When BeMgZn2S4 (space group P-42m) ((100) in-plane biaxial strain of -0.5%) is calculated with r2SCAN meta-GGA, the lowest optical phonon frequency at Γ (imaginary shown as negative) is 94.66 cm-1, the one-third of the trace of the high-frequency dielectric tensor is 4.885 and the static refractive index n(0) averaged over directions is 2.210.

We ran vdW-DF2 on ScIn2Al (space group P4/mmm) and found that its lowest optical phonon frequency at Γ (imaginary shown as negative) is 67.79 cm-1.